Computed values

LiSrP (lithium strontium phosphide) in #189; DFT-LDA; hole effective mass (harmonic mean over directions): 0.280 m_0